DFT results

TM run on NiCo2Fe (I-4m2), +1.6% (001) biaxial strain finished: net magnetic moment = 1.6 μB/atom
r2SCAN+rVV10 run on VMo4S4Se6 (P3m1) finished: net magnetic moment = 0.1 μB/atom